Simulation summary

With HSE06 + spin-orbit coupling, we obtain for holes in La4Bi2O9 (P1) a thermopower S with 1e+18 carriers/cm³ at 900 K of 750 μV/K, a thermopower S with 1e+19 carriers/cm³ at 900 K of 552 μV/K, a thermopower S with 1e+20 carriers/cm³ at 900 K of 353 μV/K and a thermopower S with 1e+21 carriers/cm³ at 900 K of 153 μV/K.